[WC] GeSi5 (space group P-6m2, no. 187), Ga at the Si position (Ga_Si) (site 2 of 5), 1 of 40 replaced (remark: doubtful): net spin moment of the cell = 0.312 μB, largest spin moment on one atom = 0.021 μB
[PBEsol] Hf4RuRh3 (100) surface (space group I4/mmm, no. 139), 11.3 Å thick film: surface energy = 1.82 J/m2
[PBEsol] WNbCo3Al3 (space group P4mm, no. 99): volume = 13.4 Å³/atom
[GW (G₀W₀@r²SCAN)] Mg2SiTe4 (space group I-42m), neutral Si vacancy, 56-atom cell: calculated widest gap near the Fermi level = 1.940 eV, calculated gap between filled and empty levels = 1.940 eV